[r2SCAN0] ordered SrSe0.5S0.5 (space group P4/mmm, no. 123) (remark: doubtful: it includes the strain energy of another functional's geometry): mixing energy relative to SrS and SrSe in the Fm-3m structure = 14.05 meV/atom